DFT results

We ran r²SCAN+rVV10 on rhombohedral Ni3Se2(10-11) on a rhombohedral BaTiO3(11-20) substrate (remark: this method failed a lab check: work of separation) and found that its work of separation is 0.96 J m⁻².
We ran r²SCAN+rVV10 on cubic TiW(111) [bcc (111)] on an α-CaF2(111) substrate and found that its minimum interfacial distance is 2.06 angstrom and its interfacial dipole is 0.67 eV.
We ran r2SCAN on a TiSe contact to ZnO(10-10) and found that its specific interfacial energy is -0.99 J m⁻².
We ran r²SCAN+rVV10 on the interface between Ga(010) and ZrO2(110) (polar orthorhombic hafnia structure) and found that its interfacial spacing d is 1.91 angstrom.
We ran r²SCAN+rVV10 with HSE06 band edges on a film of hexagonal NbB2(10-11) on tetragonal CdZnTe2(100) [zincblende (110)] (remark: this method failed a lab check: a barrier's change between two metals on one substrate) and found that its ΦBn is 0.69 eV and its ΦBp is 0.84 eV.
We ran r²SCAN+rVV10 on P63/mmc InGaO3(0001) on R-3 ScCl3(0001) and found that its work of separation is 0.18 J m⁻², its minimum interfacial distance is 3.15 angstrom and its interfacial dipole is 0.10 eV.
We ran r²SCAN+rVV10 with HSE06 band edges on I41/a CaWO4(001) on P21/c Sr2B2O5(001) and found that its hole barrier from the film into the substrate is -1.18 eV and its electron barrier from the substrate into the film is -1.77 eV.
When P3121 GeO2(10-10) on P63/mmc AgCoO2(0001) is calculated with r²SCAN+rVV10 with HSE06 band edges, the hole barrier from the film into the substrate is -1.74 eV and the electron barrier from the substrate into the film is 0.89 eV.
We ran r2SCAN on As substituting for P at the Au(001)/InP(001) interface (sheet concentration of 1.43×10¹⁴ atoms/cm²) (remark: an idealized interface; this method failed its lab check on Si and Ge) and found that its E(P site, bulk InP) − E(main interface site) is 0.05 eV, its energy change on moving the dopant from the main interface site to the P site in the sixth atomic layer on the InP side is 0.05 eV, its relative energy E_rel at the phosphorus site in the 4th atomic plane of InP (main interface site as reference) is 0.05 eV and its E_rel (P site, InP atomic layer 2, main interface site = 0) is 0.00 eV.
When orthorhombic TiGe2(001) on a cubic CsAu(110) substrate is calculated with r²SCAN+rVV10, the minimum interfacial distance is 2.69 angstrom and the interfacial dipole is 1.90 eV.
When Al0.875Ga0.125As0.9375P0.0625/AlAs on AlAs(001) is calculated with HSE06 + SOC, the electron barrier from the first layer into the second layer is -0.025 eV, the hole barrier from the first layer into the second layer is 0.057 eV, the computed energy gap of the first layer is 1.960 eV and the computed energy gap of the second layer is 1.992 eV.
We ran r²SCAN+rVV10 with HSE06 band edges on P63/mmc La(0001) on P31c Si3N4(10-10) (remark: this method failed a lab check: a barrier's change between two metals on one substrate) and found that its ΦBn is 3.30 eV and its ΦBp is 2.84 eV.
We ran r2SCAN on W3Zr on amorphous SiO2 (remark: a learned potential made the glass) and found that its EWF is 3.746 eV and its Φm of the separated electrode is 3.415 eV.
We ran r²SCAN with HSE06 band edges on a ZrIr2 contact to SiGe(110) (remark: this method failed its lab check) and found that its ΦBn is 0.56 eV and its ΦBp is 0.47 eV.
We ran HSE06 + SOC on the interface of Ge with ZnxCd1−xS (x = 0.4375), (110) orientation, at the in-plane lattice constant of Ge and found that its hole barrier from the first layer into the second layer is 2.055 eV, its computed energy gap of the first layer is 0.716 eV and its computed energy gap of the second layer is 2.505 eV.
When a HfNi2Si2 contact to BeTe(001) is calculated with r2SCAN, the specific interfacial energy is 1.31 J m⁻².